Simulation summary

elementary step NH2NH* + * → NH2N* + H* on Ru(10-11)
functional: rev-vdW-DF2
remark: this method missed its lab check
intrinsic activation energy of the surface step, from the adsorbed reactant: 1.31 eV

conversion of the ring species cyclo[CH(CH2CH3)CH2CH2CH2CH2CH2]* to cyclo[C(CH2CH3)CH2CH2CH2CH2CH2]* with release of H* onto Mo(110)
functional: RPBE//rev-vdW-DF2
remark: the reactant is unbound in this method, so this means little
intrinsic activation energy of the surface step, from the adsorbed reactant: 1.47 eV